Computed values

1. O vacancy near the interface of SiO₂ deposited on the polar faces of GaN, 3.0 Å into the amorphous SiO2 from interface 1, the Ga face, (0001), of GaN against SiO2, total charge 0, reaction: Si-Si + H2O → Si-OH + H-Si: HISS (remark: one path at one site in one model; may include a change elsewhere in the stack; not checked against measurements) initial-state energy relative to the isolated neutral site and gas-phase H₂O -0.70 eV, energy of the transition state with respect to the neutral site plus free H₂O 0.50 eV, ΔEFS vs. neutral site + H₂O(g) -1.39 eV